{"formula": "Fm-3m LuS(100) on R-3m YOF(0001)", "xc": "r²SCAN+rVV10 with HSE06 band edges", "remark": "this method failed a lab check: a barrier's change between two metals on one substrate", "electron barrier [eV]": 0.746, "hole barrier [eV]": 5.91}
{"formula": "Fm-3m Pd(111) on P-31m SrSb2O6(10-11)", "xc": "r²SCAN+rVV10 with HSE06 band edges", "remark": "this method failed a lab check: a barrier's change between two metals on one substrate", "electron barrier [eV]": 1.54, "hole barrier [eV]": 3.31}
{"formula": "TiAl3(001)/Cu2HgGeS4(001) contact", "xc": "r²SCAN+rVV10 with HSE06 band edges", "remark": "this method failed a lab check: a barrier's change between two metals on one substrate", "electron barrier [eV]": 0.553, "hole barrier [eV]": 0.530}
{"formula": "hexagonal La(0001)/Sr4As2O(101) contact", "xc": "r²SCAN+rVV10 with HSE06 band edges", "remark": "this method failed a lab check: a barrier's change between two metals on one substrate", "electron barrier [eV]": 0.0164, "hole barrier [eV]": 1.73}